Q: What does r2SCAN give for PKU-5 (Al4B6O15)?
A: The density is 2.80 g/cm³, the energy above competing phases is -6 meV/atom and the cohesive energy is 6.65 eV/atom.

Task: estimate the r2SCAN+U result for Li$_{24}$Mn$_7$Cr$_5$O$_{36}$ (space group P1, triclinic).
Answer: energy of formation -2.2 eV per atom

Q: What does diffusion Monte Carlo on cohesion (with LDA's fixed nodes) give for zinc blende aluminium arsenide?
A: The cohesive energy by diffusion Monte Carlo is 3.83 eV per atom.
In experiments on it, the cohesive energy is 178.1 kcal/mol (atomization energy per formula unit).

Task: estimate the PBEsol+DMFT at 600 K with a fixed double counting result for Fe$_8$Ge (space group I4/mmm, tetragonal).
Answer: magnetic ions' share of the states at the poorer edge of the gap by DMFT, taken as 0 if there is no gap or a wide band sets it 0.00 % and mean lasting moment of the Fe atoms by DMFT 1.69 μB

Task: estimate the HSE06 result for LiCdCl$_3$ (space group C2/m, monoclinic).
Answer: calculated least direct gap 5.30 eV and calculated band gap with spin-orbit coupling 5.17 eV

Q: What does G₀W₀@r2SCAN (with r2SCAN's spin-orbit coupling added) give for Sr$_3$Zr$_2$O$_7$ (space group Ccce, orthorhombic)?
A: The calculated least direct gap by G0W0 with spin-orbit coupling is 6.12 eV and the calculated excess of the least direct gap over the band gap by G0W0 with spin-orbit coupling is 0.04 eV.

Task: estimate the diffusion Monte Carlo on cohesion (with LDA's fixed nodes) result for dmitryivanovite (calcium monoaluminate).
Answer: cohesive energy by diffusion Monte Carlo 6.25 eV per atom

Q: What does r2SCAN+rVV10 give for Sc$_2$SnN (space group P6$_3$/mmc, hexagonal)?
A: The net moment is 0.0 μB per atom.

Q: What does r2SCAN give for Na$_2$UO$_4$ (sodium monouranate) (space group Pccn, orthorhombic)?
A: The bulk modulus is 67 GPa.

Q: What does r2SCAN give for CaHgZn$_2$S$_4$ (space group I$\bar{4}$2m, tetragonal)?
A: The density is 4.41 g/cm³, the energy above competing phases is 132 meV/atom and the cohesive energy is 3.19 eV/atom.

Q: What does HSE06 fit to orders give for Li$_4$Fe$_3$AlO$_8$ (space group R$\bar{3}$m, rhombohedral) (transition: Néel)?
A: The mean-field Néel temperature by the fit to orders in HSE06 is 120 K, the Curie-Weiss temperature by the fit to orders in HSE06 is 105 K, the magnon bandwidth by the fit to orders in HSE06 is 23 meV and the magnon speed by the fit to orders in HSE06 is 0.6 km/s.

Task: estimate the diffusion Monte Carlo on cohesion (with LDA's fixed nodes, against r2SCAN) result for rock salt calcium monosulfide (space group Fm$\bar{3}$m, cubic).
Answer: correction by diffusion Monte Carlo to the cohesive energy -0.14 eV per atom

Q: What does r2SCAN give for Ag$_3$PO$_4$ (trisilver phosphate) (space group P$\bar{3}$m1, trigonal)?
A: The energy of formation is -1.2 eV per atom.
Experimentally, Ag3PO4 (P-43n) has a formation enthalpy of -1005 kJ/mol (298 K).

Q: What does r2SCAN give for hexagonal Laves phase WBe$_2$(20$\bar{2}$1)?
A: The surface energy is 3.5 J/m².

Q: What does r2SCAN give for Ti$_4$SiC$_2$ (space group P6$_3$/mmc, hexagonal)?
A: The volume is 13 Å³ per atom.

Q: What does r2SCAN give for Ho$_3$Ga$_5$O$_{12}$ (HoGG) (space group Ia$\bar{3}$d, cubic)?
A: The density is 7.51 g/cm³ and the energy above competing phases is -45 meV/atom.